Compound; Case; Functional; Remark; Impurity-induced excess boundary resistance (resistance × area) [fΩ m²]; Specific resistance [fΩ m²]; Mean electron reflection probability for incidence from the (9 -5 -4 -3) grain [%]; Mean electron reflection probability for incidence from the (-3 8 -5 -7) grain [%]; Landauer G/A [×10¹⁵ S/m²]
interstitial O at the asymmetric 77° grain boundary (9 -5 -4 -3)/(-3 8 -5 -7) in hcp Ru; site ranked 22 of 116 from the most stable by a learned potential, 1.09 solute atoms per nm²; LAK + Landauer transport; the same calculation in r2SCAN missed its lab check on pure metals' clean boundaries; 0.062; 0.775; 53.5; 57.0; 0.7133